DFT results

formula & space group & case & method & net magnetic moment [μB per atom] \\
\hline
MnCuO$_2$ & P$\bar{1}$, triclinic & under an applied pressure of 3 GPa & mBJ & 0.0 \\